Simulation summary

(CH7N4)(C3H2O5N5) (P-1) by HSE06 → calculated VBM–CBM gap 2.66 eV
CuYPbS3 (#62) by r2SCAN with spin-orbit coupling → r2SCAN+SOC band gap 1.47 eV
NpMg3N4 (#13), H at an interstitial site by r²SCAN → binding energy (BE) of one additional H atom -0.48 eV, lattice volume expansion due to a single hydrogen interstitial 5.5 Å³, Δμ_tot of the cell upon incorporation of a single H atom 1 μ_B
SF4 (#19) by r2SCAN+rVV10 → calculated density 2.59 g/cm3, energy above the convex hull of competing phases 52 meV atom⁻¹, crystal binding energy relative to isolated atoms 3.10 eV per atom